Computed values

When Be₂PN₃ (space group Cmc2₁) (at 5 GPa) is calculated with AM05, the volume is 7.6 Å³/atom.
When SrCuGa2Sn (space group Imm2) is calculated with LDA, the volume is 20.4 Å³/atom.
We ran HSE06 on La6Pb3O2 (space group I4/mmm) and found that its volume is 29.5 Å³/atom.
We ran MACE-MPA-0 (machine-learned potential) on ZnCa₂O₃ (space group C2/m) and found that its volume is 12.7 Å³/atom.